First-principles data

r2SCAN+rVV10 gives Cl diffusion in Ir (bulk) (remark: the same calculation in r2SCAN missed its lab check) an E<sub>m</sub>(Cl_Ir–V_Ir) of 3.30 eV.